monoclinic Ti<sub>2</sub>Ag<sub>5</sub>F<sub>13</sub> [C2/m] (ε<sub>biax</sub> = +0.5% in the (001) plane) was studied in DFT (PBE), where its theoretical band-gap energy equals 2.0 eV.
Within RPBE, Ga2BP3 [P3m1] (at 1.5 GPa) is found to have a theoretical band-gap energy of 0.9 eV.